Calculated properties

Au4 Cu1 Pd3 (C2/m, no. 12), (010) facet, 6.0 Å thick layer; r2SCAN+SOC (remark: doubtful: it includes the strain energy of another functional's geometry); specific surface energy 1.4 J/m²
Ba1 La1 N1 O1 (R3m, no. 160), (11-20) facet, 7.5 Å thick layer; MACE-MPA-0 (machine-learned potential); specific surface energy 0.6 J/m²